Calculated properties

| formula | space group | functional | result |
|---|---|---|---|
| YNi2GaSi | P4/nmm | r²SCAN | 11 component of the elastic stiffness tensor in Voigt notation 213 GPa; 12 component of the elastic stiffness tensor in Voigt notation 78.3 GPa; 13 component of the elastic stiffness tensor in Voigt notation 117 GPa; 33 component of the elastic stiffness tensor in Voigt notation 188 GPa; 44 component of the elastic stiffness tensor in Voigt notation 72.7 GPa; 66 component of the elastic stiffness tensor in Voigt notation 47.9 GPa |
| Cr2PtN | Pmmn | r²SCAN | 3d-projected local density of states at the Fermi level per eV per chromium atom 0.43; 5d-projected local density of states at the Fermi level per eV per platinum atom 0.39; 2p-projected local density of states at the Fermi level per eV per nitrogen atom 0.073 |